Calculated properties

According to DFT-r2SCAN, Cu1 Li1 S3 Zr1 (P2_1/m, monoclinic) has a formation enthalpy of -1.3 eV/atom.

At the DFT-r2SCAN level, Cu1 Mn1 Se2 (P1, triclinic) shows a formation enthalpy of -0.5 eV/atom.

At the DFT-r2SCAN level, Ag3 Rh1 Y4 (P4/mmm, tetragonal) shows a formation enthalpy of -0.5 eV/atom.

According to DFT-r2SCAN, Bi1 Ca1 O3 (C2/c, monoclinic) has a formation enthalpy of -2.0 eV/atom.

At the DFT-r2SCAN level, Fe2 Pd1 Rh1 (P4/mmm, tetragonal) shows a formation enthalpy of -0.1 eV/atom.

According to DFT-r2SCAN, Gd2YPt2CuIn3 (Amm2) has a formation enthalpy of -0.9 eV/atom.

According to DFT-r2SCAN, In1 Pt1 Tm1 (P-62m, hexagonal) has a formation enthalpy of -1.1 eV/atom.

At the DFT-r2SCAN level, Ag1 C2 O6 Pd1 (P-1, triclinic) shows a formation enthalpy of -1.0 eV/atom.

According to DFT-r2SCAN, Rh5Ga4Ge (P4/mmm) has a formation enthalpy of -0.6 eV/atom.

According to DFT-r2SCAN, In1 Ir1 Mg1 (Fddd, orthorhombic) has a formation enthalpy of -0.4 eV/atom.

At the r²SCAN+rVV10 level, C14H10ClN3O3S (P-1, triclinic) shows a formation enthalpy of -0.1 eV/atom.

According to DFT-r2SCAN, Cr1 Cu2 Pd6 (C2/m, monoclinic) has a formation enthalpy of -0.1 eV/atom.

According to DFT-r2SCAN, Au5 Cr1 (Cmmm, orthorhombic) has a formation enthalpy of -0.1 eV/atom.

At the r²SCAN+U level, I1 Na1 Ni2 O6 (R3, rhombohedral) shows a formation enthalpy of -1.1 eV/atom.

According to r²SCAN+rVV10, Am1 F1 I1 (P4/nmm, tetragonal) has a formation enthalpy of -2.8 eV/atom.

At the DFT-r2SCAN level, Cu1 Mg14 Sn1 (P-6m2, hexagonal) shows a formation enthalpy of 0.0 eV/atom.

At the r²SCAN+U level, Ag1 Br6 Cs2 Pu1 (C2/m, monoclinic) shows a formation enthalpy of -1.8 eV/atom.

At the DFT-r2SCAN level, Ti2NiPdAu2Al2 (P-4m2) shows a formation enthalpy of -0.6 eV/atom.

At the DFT-r2SCAN level, B2 K3 La1 O6 (Pnnm, orthorhombic) shows a formation enthalpy of -2.7 eV/atom.

At the r²SCAN+U+rVV10 level, (NH4)2Cu2P6O18·8H2O (P-1, triclinic) shows a formation enthalpy of -1.5 eV/atom.

According to r²SCAN+U+rVV10, Ni1 O5 Se2 (C2/c, monoclinic) has a formation enthalpy of -0.9 eV/atom.

According to DFT-r2SCAN, Cd1 Ho4 Rh1 (F-43m, cubic) has a formation enthalpy of -0.6 eV/atom.

At the r²SCAN+rVV10 level, Rb2 Se3 (Cmc2_1, orthorhombic) shows a formation enthalpy of -1.0 eV/atom.

At the r²SCAN+rVV10 level, Sr3PuTe4 (P4/mmm) shows a formation enthalpy of -1.9 eV/atom.